| Formula | Space group | Case | Theory | ⁶⁹Ga nuclear quadrupole coupling eQV_zz/h [MHz] | Site spin magnetisation (Voronoi-cell integration) [electrons] |
|---|---|---|---|---|---|
| wurtzite GaN | P63mc | Li on Ga's site next to Sc on Ga's site, charge -1, spin 1/2, about C1 symmetry, nucleus: Ga with 4 N at 1.93 to 1.95 Å, 1.94 Å from the atom with the most spin, the lower in isotropic coupling's size of 2 such | r²SCAN on HSE06 geometries | 12.7 | -0.007 |
| β-gallia | C2/m | Au on the Ga site, charge -1, spin 1/2, on the Ga site with 6 O at a mean 2.00 Å, about C1 symmetry, nucleus: Ga with 6 O at 1.94 to 2.10 Å, 3.16 Å from the atom with the most spin | r²SCAN on HSE06 geometries | 13.5 | -0.001 |